{"formula": "OH-terminated amorphous TiO2 (4.1 OH nm⁻²)", "case": "reaction O-H* + Ru(chd)(CO)3 → O-Ru(CO)3(chd·H)* (Ru(chd)(CO)3 = tricarbonyl(1,3-cyclohexadiene)ruthenium), 1.46 nm² cell", "xc": "HSE06-D3(BJ)//r2SCAN+rVV10", "remark": "r2SCAN+rVV10 missed its lab check on barriers; one patch of a glass that a learned potential made", "ΔE‡ (from the adsorbed state) [eV]": 0.92, "E_TS relative to the separated reactants [eV]": -0.20}
{"formula": "2×1-reconstructed Si(100) with both atoms of each dimer terminated by one H apiece", "case": "reaction Si-H* + Ru(EtCp)(dmpd) → Si-Ru(dmpd)* + EtCpH (with further changes of bonds; Ru(EtCp)(dmpd) = (2,4-dimethylpentadienyl)(ethylcyclopentadienyl)ruthenium), 1.18 nm² cell", "xc": "r2SCAN+rVV10", "remark": "this method missed its lab check on barriers; a lower path may exist; crowded by its periodic images; the saddle covers only part of the step", "ΔE‡ (from the adsorbed state) [eV]": 1.66}
{"formula": "amorphous SiO2 with 4.1 OH per nm²", "case": "etch step (*O)2Si(OH)2 + HF(g) → (*O)SiF(OH)2 + *OH (HF breaking the Si-O back bond), at a site where one Si atom starts bonded to O at 1.60, O at 1.63, O at 1.64, O at 1.64 Å, 1.45 nm² cell", "xc": "RPBE//r2SCAN+rVV10", "remark": "r2SCAN+rVV10 missed its lab check on barriers; one patch of a glass that a learned potential made; one site of one small amorphous model; the surface is metastable, as it has a lower form", "ΔE‡ relative to the adsorbed state [eV]": 1.14, "transition state energy with respect to the separated reactants [eV]": 0.98}
{"formula": "β-Si3N4 (0001) surface with NH2 and NH densities of 6.0 and 6.0 nm⁻², respectively", "case": "reaction N-GaMe2* + NH3 → N-GaMe(NH2)* + CH4 (co-reactant's ligand exchange; following N-H* + GaMe3 → N-GaMe2* + CH4; the grafted Ga is bonded to one N and one NH2 of the surface), 1.50 nm² cell", "xc": "RPBE//r2SCAN+rVV10", "remark": "r2SCAN+rVV10 missed its lab check on barriers", "transition-state energy relative to the adsorbed state [eV]": 1.50, "E_TS relative to separated reactants [eV]": 1.39, "activation energy of the reverse reaction starting from an intermediate [eV]": 1.96}
{"formula": "otherwise clean Si(001)-2×1, with its top two layers of Ge", "case": "reaction Cl* + H* → HCl(g) (recombinative desorption) at the two atoms of one dimer (Ge-Cl and Ge-H), 2.36 nm² cell", "xc": "rev-vdW-DF2//r2SCAN+rVV10", "remark": "r2SCAN+rVV10 missed its lab check on barriers", "activation barrier [eV]": 1.42, "barrier for the back reaction of the adsorbed products [eV]": 0.11, "E_a,overall incl. desorption (largest energy increase from any state to a later one) [eV]": 1.57}
{"formula": "amorphous HfO2 with 6.7 OH per nm²", "case": "reaction Mo(C6H6)2 → Mo(C6H6)* + C6H6, 1.19 nm² cell", "xc": "rev-vdW-DF2//r2SCAN+rVV10", "remark": "r2SCAN+rVV10 missed its lab check on barriers; a lower path may exist; one patch of a glass that a learned potential made; the saddle covers only part of the step; the saddle may be that of another motion", "ΔE‡ (from the adsorbed state) [eV]": 1.61}
{"formula": "carbon-bridged OSG (SiCOH) with bridging CH2:O = 1:3 (model Si32C16O48H32)", "case": "reaction Si-O + HBr → Si-Br + H-O of one molecule with one Si-O bond, at the bond with the lowest transition state found", "xc": "r2SCAN on r2SCAN+rVV10 geometries", "remark": "barely checked against measurements; the glass is a bond-switching model; probably about 0.2 eV too low, to judge by coupled cluster on molecules; the attacked bond doesn't fully break", "activation energy relative to the molecule's lowest-energy state next to the bond [eV]": 1.09}
{"formula": "amorphous SrTiO3", "case": "reaction Sr-O + H2O → Sr-OH + H-O of one molecule with one Sr-O bond, at one 2.65 Å bond picked as typical, with the attacked Sr bonded to 7 O, and the leaving O to 1 Ti and 3 Sr at angles of 101°, 116° and 125° to the bond", "xc": "rev-vdW-DF2 on r2SCAN+rVV10 geometries", "remark": "barely checked against measurements; a learned potential made the glass; other bonds change too; probably about 0.2 eV too low, to judge by coupled cluster on molecules; the search is unsure in glasses with a metal; next to no barrier is left with zero-point energy; a higher saddle may lie on the way", "activation energy relative to the molecule's lowest-energy state next to the bond [eV]": 0.02}